Computed values

Formula	Symmetry	Theory	Bulk modulus [GPa]	measured
InSbO4	P2/c	r2SCAN	179	-
CaPtF6	R-3	r2SCAN+rVV10	31	-
Mg3Se2S	Cc	r2SCAN+rVV10	54	-
ZnMnO3	R3c	r2SCAN	221	-
CaSe3	P-421m	r2SCAN	41	-
BaGaBi2	C2/c	r2SCAN+rVV10	33	-
Sn2WO5	P21/c	r2SCAN	27	-
Magnéli phase V5O9	-	r2SCAN+U+rVV10	200	-
LiAcN	P4/nmm	r2SCAN+rVV10	50	-
La2Rh4SnSb3	P-4m2	r2SCAN+rVV10	128	-
CuAs2	C2/c	r2SCAN	69	-
MgHfCu4	F-43m	r2SCAN	133	-
Zr3PSe3	P21/m	r2SCAN	73	-
Li15Mg4Ge	P4/mmm	r2SCAN+rVV10	21	-
CaPb3Te4	Cmmm	r2SCAN+rVV10	44	-
CsLaCdS3	Cmcm	r2SCAN+rVV10	27	-
thenardite-type Cd2SiO4	-	r2SCAN	130	bulk modulus 119.5 GPa (thenardite structure, high-pressure structure refinement)
Tc2FeSi	Fm-3m	r2SCAN	266	-
HfTaN2	Pbcm	PBEsol	317	-
CaV(PO4)2	C2/m	r2SCAN+U	83	-
Ti3VC4	Cmmm	r2SCAN	278	-
SrPdAl6	P4/mmm	r2SCAN	78	-
Ni3In	Pm-3m	r2SCAN	173	-
SrMg2Cl6	P-31m	r2SCAN+rVV10	39	-
Sc4V23CuGe24	C2	r2SCAN	136	-
MoRu7	P-6m2	r2SCAN	329	-
Y6Pd2Zn	Immm	PBEsol	62	-
Sr3Nb2O7	Cmcm	r2SCAN	155	-
BaAg3Ga2	P6/mmm	r2SCAN	59	-
Fe2O3	Ia-3	r2SCAN+U	202	Fe2O3 (hematite, R-3c): bulk modulus 207 GPa (298 K, adiabatic, polycrystalline average)
V4SiC2	P63/mmc	r2SCAN	227	-
Pd4InAs	Pnma	r2SCAN	143	-